With rev-vdW-DF2, we obtain for orthorhombic Cu1 H6 Mg1 Sn2 (Amm2, no. 38) an atomic volume of 13.7 A^3/atom. Calculations on orthorhombic N3 Nb2 Ta1 (Immm, no. 71) with MACE-MPA-0 (machine-learned potential) yield an atomic volume of 11.2 A^3/atom. With optB88-vdW, we obtain for 1T-hafnium disulphide (P-3m1, no. 164) ((0001) plane strained biaxially by -1.5%) an atomic volume of 21.8 A^3/atom. Calculations on rhombohedral B2 Mg1 O6 Ti1 (R-3, no. 148) ((11-20) plane strained biaxially by -1.6%) with SevenNet-0 (machine-learned potential) yield an atomic volume of 9.2 A^3/atom.